Simulation summary

At the r²SCAN+rVV10 level, TlAuPuSe$_{3}$ (Cmcm) shows a CBM effective mass of 8.00 m_0.
At the r²SCAN shifted to the HSE06 gap level, NaTl2Sc3F12 (R-3m) shows a lowest photon energy with direct absorption coefficient α$_{dir}$ ≥ 1 μm⁻¹ of 6.62 eV, a calculated offset of the absorption onset above the band gap of 0.10 eV, a lowest photon energy with direct absorption coefficient α$_{dir}$ ≥ 10 μm⁻¹ of 6.83 eV, a 589 nm absorption coefficient due to k-conserving transitions of 0.00 per μm and a theoretical maximum power conversion efficiency of a 0.5 μm thick solar cell from direct absorption of 0.0 %.
At the DFT (r2SCAN) level, Zn$_{7}$Al (Fm$\bar{3}$m) shows a formation energy from the elements of 0.04 eV atom⁻¹.
According to DFT (r2SCAN), K$_{3}$NpF$_{8}$ (I4/mmm) has a formation energy from the elements of -3.41 eV atom⁻¹.
According to DFT (r2SCAN), Pt$_{2}$ZnAl (I4/mmm) has a formation energy from the elements of -0.85 eV atom⁻¹.
At the r²SCAN+U level, Rb$_{3}$Cu$_{2}$F$_{6}$ (I4/mmm) shows a degree of spin polarization of the current of -100 %.
According to HSE06 + spin-orbit coupling, SbTeSe (C2/m) has a maximum hole effective mass over all directions of 0.43 m_0, a m$_{dh}$* of 0.47 m_0 and a valence band effective density of states N$_{v}$ at room temperature of 8.1e+18 cm⁻³.
At the DFT (r2SCAN) level, Ba$_{6}$In$_{2}$N (Fm$\bar{3}$m) shows a 2p-projected electron count per N site in the occupied bands of 4.7 and a band center ε_2p − E$_{F}$ of occupied N states of -2.29 eV.